DFT results

## monoclinic HfO2 in P21/c, Os on Hf's site, charge -3, spin 1/2, about C1 symmetry, nucleus: O with 1 Os at 2.08 Å and 3 Hf at 2.10 to 2.22 Å, 2.08 Å from the atom with the most spin
r2SCAN on HSE06 geometries results
remark: this charge is never the stable one
nuclear quadrupole coupling constant of ¹⁷O: -3.01 MHz
Voronoi spin population of the atom: 0.011 electrons

## HfZrO4 in Pc, Ag on Hf's site, polar orthorhombic phase, Hf and Zr in alternate (001) planes, charge -2, spin 1/2, about C1 symmetry, nucleus: O with 2 Zr at 2.12 to 2.19 Å, 1 Hf at 2.19 Å and 1 Ag at 2.21 Å, 2.21 Å from the atom with the most spin
HSE06 results
remark: the sign means little, as η is near 1
nuclear quadrupole coupling constant of ¹⁷O: 1.29 MHz
quadrupolar asymmetry parameter ηQ: 0.94

## alpha-Al2O3 in R-3c, Os on Al's site, charge +3, spin 1, about C1 symmetry, nucleus: O with 3 Al at 1.92 to 2.13 Å and 1 Os at 1.96 Å, 1.96 Å from the atom with the most spin
r2SCAN on HSE06 geometries results
nuclear quadrupole coupling constant of ¹⁷O: -3.40 MHz
Voronoi spin population of the atom: 0.097 electrons